rutile VO2: calculated and measured properties

### Density
| source | value | notes |
|---|---|---|
| r2SCAN+U+rVV10 | 4.7 g/cm³ | calculated |
| PBE | 4.603 g/cm³ | calculated |
| HSE06 | 4.75 g/cm³ | calculated |
| SCAN | 4.71 g/cm³ | calculated |
| r2SCAN+U | 4.67 g/cm³ | calculated |
| r²SCAN | 4.72 g/cm³ | calculated |
| r2SCAN+rVV10 | 4.75 g/cm³ | calculated |
| PBEsol | 4.763 g/cm³ | calculated |
| LDA | 4.921 g/cm³ | calculated |
| experiment | 4.65 g/cm³ | tetragonal, theoretical density |

### Lattice constant c
| source | value | notes |
|---|---|---|
| PBE | 2.843 Å | calculated |
| PBEsol | 2.806 Å | calculated |
| r²SCAN | 2.831 Å | calculated |
| LDA | 2.722 Å | calculated |
| experiment | 2.87 Å | rutile type |
| experiment | 2.869 Å | VO2 (R), rutile, polycrystal |

### Lattice constant a
| source | value | notes |
|---|---|---|
| PBE | 4.588 Å | calculated |
| r²SCAN | 4.54 Å | calculated |
| LDA | 4.534 Å | calculated |
| PBEsol | 4.539 Å | calculated |
| experiment | 4.555 Å | rutile, metallic phase, above 340 K |
| experiment | 4.556 Å | cell with a = b |
| experiment | 4.54 Å | rutile, X-ray diffraction |

### Formation energy
| source | value | notes |
|---|---|---|
| r2SCAN+U+rVV10 | -2.463 eV/atom | calculated |
| r²SCAN | -2.624 eV/atom | calculated |
| LDA | -2.767 eV/atom | calculated |
| PBEsol | -2.436 eV/atom | calculated |
| BEEF-vdW | -2.376 eV/atom | calculated |
| r2SCAN+rVV10 | -2.681 eV/atom | calculated |
| RPBE | -2.391 eV/atom | calculated |
| RPA@r2SCAN | -2.439 eV/atom | calculated |
| HSE06 | -2.569 eV/atom | calculated |
| TPSS | -2.321 eV/atom | calculated |
| PBE | -2.344 eV/atom | calculated |
| SCAN | -2.658 eV/atom | calculated |
| r2SCAN+U | -2.455 eV/atom | calculated |
| experiment | -713 kJ/mol, or -2.46 eV/atom | formation enthalpy, tetragonal |